Computed values

Crystal  Symmetry  System  Method  Remark  WF [eV]
BiSb2GaSe6  -  Zn substituting for Ga in a sheet, 1 in 4  PBEsol  doubtful  5.45
HfFeP  Pnma  (100) surface, 12.4 Å film  MS-PBEl  -  4.63
TiNbPdZn  P4mm  (110) surface, 7.9 Å film  MVS  -  4.10
Hf5In2  -  (100) film, about 13 Å thick ({211} on the underlying cubic axes), with Zr for the outermost Hf  PBEsol  -  3.67
MnIr2Ni6  P-1  (001) surface, 16.2 Å film  r²SCAN+rVV10  not the ground state  4.48
SrIr$_2$SnSb(100) surface  P4/nmm, No. 129  8.8 Å slab  HSE06  -  3.78
LaFe$_2$PN(100) surface  Cmcm, No. 63  3.7 Å slab  HSE06  -  3.24
TaPt(110) surface  P4/nmm, No. 129  11.8 Å slab  SCAN+rVV10  -  4.94
BaPtGa$_2$(11$\bar{2}$0) surface  R$\bar{3}$m, No. 166  8.6 Å slab  PBEsol  -  3.32
Y$_3$Co$_2$(0001) surface  P$\bar{3}$m1, No. 164  11.6 Å slab  r2SCAN  -  2.53
Au$_3$Ag$_2$In(100) surface  Pmmn, No. 59  9.6 Å slab  r²SCAN+SOC  -  4.78
Cu$_3$In(0001) surface  P6$_3$/mmc, No. 194  10.7 Å slab  PBEsol  -  4.70
CaYRh2  P4/mmm  (110) surface, 7.1 Å film  HSE03  -  3.57
Ca$_2$Pd$_2$In$_3$(001) surface  C2/m, No. 12  13.6 Å slab  PBEsol  -  3.93
Hf4ZnGa  P4/mcc  (101) surface, 8.1 Å film  TASK  -  3.27
V$_2$HfMoO$_8$(100) surface  Cmm2, No. 35  9.8 Å slab  LDA  -  5.18
ZrPtGe(11$\bar{2}$0) surface  P6$_3$mc, No. 186  4.3 Å slab  PBEsol  -  4.55
AuSb  Fm-3m  (110) surface, 10.0 Å film  r²SCAN+SOC  -  4.76
YPtZnAl$_2$(100) surface  I4mm, No. 107  6.1 Å slab  HSE06  -  3.96
MgScZr2  -  (110) film, about 9 Å thick, with Li for the outermost Mg  HISS+SOC  -  3.47
ZrNiGe  Pnma  (001) surface, 7.3 Å film  LDA  -  3.76
Y2AgSe  Cmcm  (110) surface, 3.9 Å film  r²SCAN+SOC  -  2.90
LaZrPd$_2$Sb$_2$  -  (11$\bar{2}$0)-cut slab, thickness ≈ 9 Å, indices referred to the ordered cell, Lu substituted for the outermost La  PBEsol  -  4.19
RuZn$_2$Si  -  (10$\bar{1}$0)-cut slab, thickness ≈ 10 Å, indices referred to the ordered cell, Co substituted for the outermost Ru  BEEF-vdW  -  4.44
TiNb$_2$Ge$_2$(100) surface  P4/mbm, No. 127  10.1 Å slab  r2SCAN  -  4.07
Hf$_2$Zn$_2$Ga(110) surface  Cmmm, No. 65  4.0 Å slab  PBEsol  -  4.11
LaAlGe$_2$  -  (001)-cut slab, thickness ≈ 7 Å, indices referred to the ordered cell, Sn substituted for the outermost Al  PBEsol  -  4.01
MgTaRu$_2$(110) surface  Fm$\bar{3}$m, No. 225  8.8 Å slab  r2SCAN  -  4.46
TaPd$_6$Cu$_5$  -  (010)-cut slab, t$_{film}$ ≈ 12 Å, surface ∥ parent {110}_tet  r2SCAN  -  4.56
Pt2PdB  Cmcm  (110) surface, 9.7 Å film  r²SCAN+rVV10  -  5.40
YMnSiN(100) surface  P4/nmm, No. 129  5.4 Å slab  vdW-DF2  doubtful  4.08
PdNi$_2$InSb(11$\bar{2}$0) surface  P3m1, No. 156  8.4 Å slab  PBEsol  -  4.68